Computed values

Calculations on a nanosheet of Mn<sub>2</sub>PBiS<sub>6</sub> with DFT-HSE06 (remark: doubtful: this k-mesh is coarse for a metal) yield an electron work function of 6.14 eV.